Computed values

1. amorphous SiO₂ dried to 1.4 free OH per nm², with strained Si atoms exposed, HfCl4 adsorbed on a full inhibitor layer of (dimethylamino)trimethylsilane (bound by SiMe3(NMe2) → SiC3H9* + C2H6N*; 0.7 per nm²), slab cell with a surface area of 1.45 nm²: transition-state theory on HSE06-D3(BJ)//r²SCAN+rVV10 (remark: not checked against measurements; one patch of a glass that a learned potential made; the slab has a lower form; with estimated vibrations) Arrhenius Ea for molecular desorption at 250 °C 1.01 eV, log10 of the rate coefficient for molecular desorption in s⁻¹ at 150 °C 6.1, log10 of the rate coefficient for molecular desorption in s⁻¹ at 250 °C 8.4, log10 of the rate coefficient for molecular desorption in s⁻¹ at 350 °C 10.0
2. bare W(110) slab, reaction [C4H9S]* + HfI4 → I* + [C4H9S]HfI3 at a full inhibitor layer of butanethiol (bound by BuSH → C4H9S* + ½ H2; 6.1 per nm²), less one molecule per cell,, lateral cell area 1.48 nm², under 10 Pa of gas: transition-state theory on rev-vdW-DF2//r²SCAN+rVV10 (remark: not checked against measurements; from a constrained structure, not a true saddle; the reference layer relaxed to a lower form; the top may be a constrained point on the way into the layer; with estimated vibrations) log10 k_fwd (k_fwd in s⁻¹, adsorbed reactant) at 250 °C -12.0
3. bare TiN(100) slab, reaction RuO4 → RuO3* + O* at a full inhibitor layer of butyltrihydroxysilane (bound by Si(nBu)(OH)3 → SiC4H11O3* + ½ H2; 5.6 per nm²), slab cell with a surface area of 1.78 nm²: rev-vdW-DF2//r²SCAN+rVV10 (remark: not checked against measurements; from a constrained structure, not a true saddle) ETS relative to the separated reactants 3.21 eV, activation barrier from the adsorbed state 3.70 eV, shift of the transition-state energy by the inhibitor, inhibited less uninhibited surface, each at its best site 8.83 eV
4. amorphous HfO2 with 6.7 OH per nm², (cyclopentadienyl)trimethoxohafnium adsorbed on a full inhibitor layer of acetic acid (bound by AcOH + OH* → C2H3O2* + H2O; 6.7 per nm²), less one molecule per cell,, 1.19 nm² cell: r²SCAN+rVV10 (remark: not checked against measurements; includes a rearrangement of the surface; one patch of a glass that a learned potential made) molecular ΔE_ads (negative for binding) -0.91 eV
5. bare Ru(0001), reaction C8H20NSi* → CH2* + C7H18NSi* at a full inhibitor layer of butyl(dimethylamino)dimethylsilane (bound by SiMe2(nBu)(NMe2) → SiC8H20N* + ½ H2; 1.9 per nm²), 1.57 nm² cell: transition-state theory on rev-vdW-DF2//r²SCAN+rVV10 (remark: r2SCAN+rVV10 missed its lab check on layers' densities and losses; faster ways of decomposing weren't searched; the product can fall back, so it assumes a further step that takes 1 s; the products may lie far above their lowest places; with estimated vibrations) log10 of the site-normalised net rate (s⁻¹) at 150 °C, parallel reactions not considered 4.2, log10 of the site-normalised net rate (s⁻¹) at 250 °C, parallel reactions not considered 3.3, log10 of the site-normalised net rate (s⁻¹) at 350 °C, parallel reactions not considered 2.6, log10 of the site-normalised net rate (s⁻¹) at 450 °C, parallel reactions not considered 2.1
6. bare Cu(111), inhibitor layer of diethyl disulfide (bound by Et2S2 → 2 C2H5S*), 1.48 nm² cell: optB88-vdW//r²SCAN+rVV10 (remark: r2SCAN+rVV10 missed its lab check on layers' densities and losses) reaction energy per added molecule from 0 to 0.7 per nm² -2.30 eV